Calculations on the reaction [C6H15O3Si]* + Hf(MeCp)2Me(OMe) → Me* + [C6H15O3Si]Hf(MeCp)2(OMe)* (Hf(MeCp)2Me(OMe) = methoxo(methyl)bis(methylcyclopentadienyl)hafnium) at a full inhibitor layer of trimethoxy(propyl)silane (bound by Si(nPr)(OMe)3 → SiC6H15O3* + ½ H2; 1.9 per nm²) on pristine Ru(0001) (1.57 nm² cell, gas at 10 Pa) with transition-state theory on optB88-vdW//r2SCAN+rVV10 (remark: not checked against measurements; the product can fall back, so it assumes a further step that takes 1 s; with estimated vibrations) yield a log10 of the net rate per site in s⁻¹, ignoring competing reactions (150 °C) of -17.4, a log10 of the net rate per site in s⁻¹, ignoring competing reactions (250 °C) of -16.6 and a log10 of the net rate per site in s⁻¹, ignoring competing reactions (350 °C) of -16.8.
With transition-state theory on HSE06-D3(BJ)//r2SCAN+rVV10, we obtain for the reaction O-H* + Hf(NMe2)4 → O-Hf(NMe2)3* + HNMe2 (Hf(NMe2)4 = tetrakis(dimethylamido)hafnium) at a full inhibitor layer of (dimethylamino)trimethylsilane (bound by SiMe3(NMe2) + H* → SiC3H9* + C2H7N; 2.7 per nm²) on amorphous Al2O3 with 7.2 OH per nm² (1.11 nm² cell, gas at 10 Pa) (remark: not checked against measurements; one patch of a glass that a learned potential made; the slab has a lower form; with estimated vibrations) a log10 of the net rate per site in s⁻¹, ignoring competing reactions (150 °C) of -21.4, a log10 of the net rate per site in s⁻¹, ignoring competing reactions (250 °C) of -18.4 and a log10 of the net rate per site in s⁻¹, ignoring competing reactions (350 °C) of -16.3.
With transition-state theory on r2SCAN+rVV10, we obtain for the reaction O-H* + MoO2Cl2 → O-MoO2Cl* + HCl at a full inhibitor layer of aniline (bound by aniline + OH* → C6H6N* + H2O; 2.7 per nm²), less one molecule per cell, on a-MoO3 surface (4.1 OH nm⁻²) representing the native oxide of molybdenum (1.46 nm² cell, gas at 10 Pa) (remark: not checked against measurements; a structure isn't fully relaxed; from a constrained structure, not a true saddle; one patch of a glass that a learned potential made; with estimated vibrations) a log10 of the net rate per site in s⁻¹, ignoring competing reactions (250 °C) of 1.7, a log10 of the net rate per site in s⁻¹, ignoring competing reactions (400 °C) of 1.3 and a log10 of the net rate per site in s⁻¹, ignoring competing reactions (550 °C) of 1.0.
With transition-state theory on r2SCAN+rVV10, we obtain for the reaction O-H* + hexyne → O-(hexyne·H)* (hexyne = 3-hexyne) on amorphous SiO2 film surface with an areal OH density of 4.1/nm² (1.45 nm² cell, gas at 10 Pa) (remark: this method missed its lab check on sticking probabilities; one patch of a glass that a learned potential made; the slab has a lower form) a log10 of the net rate per site in s⁻¹, ignoring competing reactions (150 °C) of -8.7, a log10 of the net rate per site in s⁻¹, ignoring competing reactions (250 °C) of -7.3, a log10 of the net rate per site in s⁻¹, ignoring competing reactions (350 °C) of -6.3 and a log10 of the net rate per site in s⁻¹, ignoring competing reactions (450 °C) of -5.6.
With transition-state theory on rev-vdW-DF2//r2SCAN+rVV10, we obtain for the reaction HfCp(NMe2)3 → C11H22HfN3* + H* (by C-H scission; HfCp(NMe2)3 = (cyclopentadienyl)tris(dimethylamido)hafnium) at a full inhibitor layer of methanethiol (bound by MeSH → CH3S* + ½ H2; 6.1 per nm²) on pristine Cu(111) (1.48 nm² cell, gas at 10 Pa) (remark: not checked against measurements; assumes that the H is carried off; other bonds change too; the inhibitors move aside, over an unknown barrier; with estimated vibrations) a log10 of the net rate per site in s⁻¹, ignoring competing reactions (150 °C) of -20.4, a log10 of the net rate per site in s⁻¹, ignoring competing reactions (250 °C) of -17.0 and a log10 of the net rate per site in s⁻¹, ignoring competing reactions (350 °C) of -14.7.
Calculations on the reaction [C5H7O2]* + Ru(tmm)(CO)3 → [C5H7O2]Ru(tmm)(CO)2* + CO (Ru(tmm)(CO)3 = tricarbonyl(trimethylenemethane)ruthenium) at a full inhibitor layer of acetylacetone (enol) (bound by Hacac → C5H7O2* + ½ H2; 3.3 per nm²), less one molecule per cell, on pristine Mo(110) (1.54 nm² cell, gas at 10 Pa) with transition-state theory on optB88-vdW//r2SCAN+rVV10 (remark: not checked against measurements; from a constrained structure, not a true saddle; the constraint may raise the top; with estimated vibrations) yield a log10 of the net rate per site in s⁻¹, ignoring competing reactions (150 °C) of -9.7, a log10 of the net rate per site in s⁻¹, ignoring competing reactions (250 °C) of -8.4 and a log10 of the net rate per site in s⁻¹, ignoring competing reactions (350 °C) of -7.5.
Calculations on the reaction [C4H7O]* + Ru(dmbd)(CO)3 → [C4H7O]Ru(dmbd)(CO)2* + CO (Ru(dmbd)(CO)3 = tricarbonyl(2,3-dimethylbutadiene)ruthenium) at a full inhibitor layer of butanal (bound by butanal → C4H7O* + ½ H2; 5.6 per nm²) on pristine TiN(100) (1.78 nm² cell, gas at 10 Pa) with transition-state theory on r2SCAN+rVV10 (remark: not checked against measurements; a spectator ligand has slipped on or left its metal; with estimated vibrations) yield a log10 of the net rate per site in s⁻¹, ignoring competing reactions (150 °C) of -32.6, a log10 of the net rate per site in s⁻¹, ignoring competing reactions (250 °C) of -27.0 and a log10 of the net rate per site in s⁻¹, ignoring competing reactions (350 °C) of -23.2.
Calculations on the reaction SiMe2(nOct)(NMe2) → SiC11H26N* + CH3* (SiMe2(nOct)(NMe2) = (dimethylamino)dimethyl(octyl)silane) on pristine W(110) (1.48 nm² cell, gas at 10 Pa) with transition-state theory on optB88-vdW//r2SCAN+rVV10 (remark: r2SCAN+rVV10 missed its lab check on sticking probabilities; crowded by its periodic images; with estimated vibrations) yield a log10 of the net rate per site in s⁻¹, ignoring competing reactions (150 °C) of 2.3, a log10 of the net rate per site in s⁻¹, ignoring competing reactions (250 °C) of 3.8, a log10 of the net rate per site in s⁻¹, ignoring competing reactions (350 °C) of 4.0 and a log10 of the net rate per site in s⁻¹, ignoring competing reactions (450 °C) of 2.0.
With transition-state theory on HSE06-D3(BJ)//r2SCAN+rVV10, we obtain for the reaction C3H7Cl2OSi* + H2O → C3H8Cl2OSi + OH* at a full inhibitor layer of trichloro(propyl)silane (bound by Si(nPr)Cl3 + H* → SiC3H7Cl2* + HCl; 2.5 per nm²) on amorphous HfO2 film surface with an areal OH density of 6.7/nm² (1.19 nm² cell, gas at 10 Pa) (remark: r2SCAN+rVV10 missed its lab check on layers' densities and losses; one patch of a glass that a learned potential made; the loss may only thin the layer) a log10 of the net rate per site in s⁻¹, ignoring competing reactions (150 °C) of -5.7, a log10 of the net rate per site in s⁻¹, ignoring competing reactions (250 °C) of -3.4, a log10 of the net rate per site in s⁻¹, ignoring competing reactions (350 °C) of -2.4 and a log10 of the net rate per site in s⁻¹, ignoring competing reactions (450 °C) of -2.0.
With transition-state theory on HSE06-D3(BJ)//r2SCAN+rVV10, we obtain for the reaction Mo(NtBu)2(NMe2)* + H2 → MoH(NtBu)2* + HNMe2 on amorphous Si3N4 with 4.3 NH2 and 4.3 NH per nm², carrying the product of N-H* + Mo(NtBu)2(NMe2)2 → N-Mo(NtBu)2(NMe2)* + HNMe2 (2.33 nm² cell, gas at 10 Pa) (remark: not checked against measurements; its edge-sharing tetrahedra may be unusually reactive; one patch of a glass that a learned potential made; the adsorbed and transition states count from slightly different forms of the surface; the reference surface relaxed to a lower form; the slab has a lower form) a log10 of the net rate per site in s⁻¹, ignoring competing reactions (150 °C) of -13.4, a log10 of the net rate per site in s⁻¹, ignoring competing reactions (250 °C) of -10.4, a log10 of the net rate per site in s⁻¹, ignoring competing reactions (350 °C) of -8.4 and a log10 of the net rate per site in s⁻¹, ignoring competing reactions (450 °C) of -7.0.
Calculations on the reaction C2H5O* + H2 → EtOH + H* at a full inhibitor layer of ethanol (bound by EtOH + OH* → C2H5O* + H2O; 4.1 per nm²) on amorphous TiO2 film surface with an areal OH density of 4.1/nm² (1.46 nm² cell, gas at 10 Pa) with transition-state theory on optB88-vdW//r2SCAN+rVV10 (remark: r2SCAN+rVV10 missed its lab check on layers' densities and losses; one patch of a glass that a learned potential made; the loss may only thin the layer) yield a log10 of the net rate per site in s⁻¹, ignoring competing reactions (150 °C) of -14.7, a log10 of the net rate per site in s⁻¹, ignoring competing reactions (250 °C) of -11.4, a log10 of the net rate per site in s⁻¹, ignoring competing reactions (350 °C) of -9.2 and a log10 of the net rate per site in s⁻¹, ignoring competing reactions (450 °C) of -7.6.
Calculations on the reaction O-H* + Mo(NtBu)2(NMe2)2 → O-Mo(NtBu)2(NMe2)* + HNMe2 (Mo(NtBu)2(NMe2)2 = bis(tert-butylimido)bis(dimethylamido)molybdenum) on amorphous Ta2O5 with 4.7 OH per nm² (1.27 nm² cell, gas at 10 Pa) with transition-state theory on ωB97M-V//r2SCAN+rVV10 (remark: r2SCAN+rVV10 missed its lab check on sticking probabilities; a lower, reacted state exists; an upper limit; crowded by its periodic images; no saddle was found; one patch of a glass that a learned potential made; the slab has a lower form) yield a log10 of the net rate per site in s⁻¹, ignoring competing reactions (150 °C) of 4.2, a log10 of the net rate per site in s⁻¹, ignoring competing reactions (250 °C) of 4.1, a log10 of the net rate per site in s⁻¹, ignoring competing reactions (350 °C) of 4.1 and a log10 of the net rate per site in s⁻¹, ignoring competing reactions (450 °C) of 4.0.
Calculations on the reaction O-H* + HfCl4 → O-HfCl3* + HCl at a full inhibitor layer of (dimethylamino)trimethylsilane (bound by SiMe3(NMe2) + H* → SiC3H9* + C2H7N; 2.7 per nm²) on native oxide of tungsten, modeled as amorphous WO3 with 4.1 OH per nm² (1.46 nm² cell, gas at 10 Pa) with transition-state theory on ωB97M-V//r2SCAN+rVV10 (remark: not checked against measurements; from a constrained structure, not a true saddle; one patch of a glass that a learned potential made; the true top may be higher; with estimated vibrations) yield a log10 of the net rate per site in s⁻¹, ignoring competing reactions (150 °C) of -13.7, a log10 of the net rate per site in s⁻¹, ignoring competing reactions (250 °C) of -11.2 and a log10 of the net rate per site in s⁻¹, ignoring competing reactions (350 °C) of -9.6.
Calculations on the reaction HfCl4 → HfCl3* + Cl* (with one of the surface's OH pulled off it and onto the Hf) on native copper oxide modeled as Cu2O(100) with 5.6 bridging OH nm⁻² (1.43 nm² cell, gas at 10 Pa) with transition-state theory on HSE06-D3(BJ)//r2SCAN+rVV10 (remark: r2SCAN+rVV10 missed its lab check on sticking probabilities; a lower path may exist; the product can fall back, so it assumes a further step that takes 1 s) yield a log10 of the net rate per site in s⁻¹, ignoring competing reactions (150 °C) of 3.9, a log10 of the net rate per site in s⁻¹, ignoring competing reactions (250 °C) of 3.4, a log10 of the net rate per site in s⁻¹, ignoring competing reactions (350 °C) of 3.0 and a log10 of the net rate per site in s⁻¹, ignoring competing reactions (450 °C) of 2.2.
With transition-state theory on optB88-vdW//r2SCAN+rVV10, we obtain for the reaction Ru(cymene)(chd) → Ru(cymene)* + chd (Ru(cymene)(chd) = (1,3-cyclohexadiene)(p-cymene)ruthenium) on Si(100)-(2×1), with one H on each dimer atom (1.18 nm² cell, gas at 10 Pa) (remark: r2SCAN+rVV10 missed its lab check on sticking probabilities; a lower path may exist; crowded by its periodic images; the adsorbed product is no minimum) a log10 of the net rate per site in s⁻¹, ignoring competing reactions (150 °C) of -6.3, a log10 of the net rate per site in s⁻¹, ignoring competing reactions (250 °C) of -5.4, a log10 of the net rate per site in s⁻¹, ignoring competing reactions (350 °C) of -4.7 and a log10 of the net rate per site in s⁻¹, ignoring competing reactions (450 °C) of -4.2.